Simulation summary

Q: What does r2SCAN ΔSCF on r2SCAN+rVV10 geometries give for a C atom (bonded to 3 H and C) of intact adsorbed EtOH on surface-fluorinated (-111)-oriented monoclinic HfO$_2$ (fluorine areal density 18.3 nm⁻²) (at a coverage of 0.76/nm²) (remark: its lab check passed, but had no case like this; the surface is metastable, as it has a lower form; a bond of the surface opens)?
A: The BE(C 1s) relative to E$_{vac}$ of the surface prior to adsorption (single-line experimental calibration) is 291.07 eV.

Q: What does transition-state theory with Eckart tunneling on ωB97M-V//ωB97X-D3(BJ) give for the gas-phase reaction H2O + cyclo[OSiH2OSiH2] → HOSiH2OSiH2OH (second reactant: a molecular model of a siloxane ring of two Si; surface modeled: silica) (remark: not checked against measurements)?
A: The decadic logarithm of the reaction rate constant in cm³ per molecule per second at 100 °C in the high-pressure limit is -19.5, the decadic logarithm of the reaction rate constant in cm³ per molecule per second at 200 °C in the high-pressure limit is -18.1, the decadic logarithm of the reaction rate constant in cm³ per molecule per second at 300 °C in the high-pressure limit is -17.2 and the decadic logarithm of the reaction rate constant in cm³ per molecule per second at 400 °C in the high-pressure limit is -16.5.